Calculated properties

Q: What does r²SCAN+rVV10 give for the (011) surface of orthorhombic Tl2P2S6 in Immm?
A: The surface formation energy is 0.23 J m⁻².

Q: What does phonons alone in r²SCAN, at 300 K give for rhombohedral Zr4CN3 in R-3m?
A: The electron λ_mfp (300 K, r2SCAN, any SOC correction applied) is 5.9 nm and the resistivity due to electron-phonon scattering at room temperature is 16.95 μΩ·cm.

Q: What does HSE06 give for monoclinic PbHg2O4 in C2/m?
A: The calculated band gap E_g is 1.03 eV.

Q: What does Boltzmann equation in r²SCAN give for tetragonal AgCuGa2Se4 in I-4?
A: The wave-like tunneling fraction of the lattice thermal conductivity at room temperature from the Boltzmann transport equation with r2SCAN is 5.00 %, the highest-to-lowest directional ratio of lattice thermal conductivity κ_l at room temperature obtained by solving the BTE with r2SCAN force constants is 1.08, the lattice thermal conductivity along the least conductive direction at room temperature (BTE, r2SCAN) is 2.04 W/m-K, the average phonon linewidth-to-frequency ratio at room temperature from the Boltzmann transport equation with r2SCAN is 3.40 % and the κ_l,avg at room temperature (r²SCAN) is 2.15 W/m-K.

Q: What does Boltzmann transport with scattering in proportion to the density of states (r²SCAN's bands fitted to HSE06's, with spin-orbit coupling) give for tetragonal Zn4Se3S in I-42m (temperature: 600, bands: hse06, doping: 19)?
A: The thermoelectric power for 10¹⁹ electrons/cm³ at 600 K in the DOS scattering model is -116 μV/K and the Seebeck coefficient at 600 K and a hole concentration of 10¹⁹ cm⁻³ (scattering rate proportional to the DOS) is 343 μV/K.

Task: estimate the r2SCAN result for alpha-NaVO3.
Answer: bulk elastic modulus 37 GPa

Task: estimate the r2SCAN result for tetragonal Th2NiC2 in I4/mmm.
Answer: volume 17.5 Å³/atom

Q: What does r2SCAN give for orthorhombic Y4BSe3 in Cmmm?
A: The bulk elastic modulus is 80 GPa.